Computed values

## cubic Ga7AlAs8 (space group F-43m), substitutional strontium on the gallium site, ordered alloy, 24g site, CN = 4 (As), mean bond 2.46 Å
DD-RSH-CAM results
r_min(Sr–As), charge state q = 0: 2.82 Å
magnitude of the Sr displacement from its lattice site for defect charge 0: 0.88 Å
r_min(Sr–As), charge state q = -1: 2.83 Å
magnitude of the Sr displacement from its lattice site for defect charge -1: 0.64 Å